BiSbTe3, sheet by DFT (PBEsol) => theoretical maximum gap around the Fermi energy 0.772 eV, theoretical energy gap between occupied and unoccupied states 0.772 eV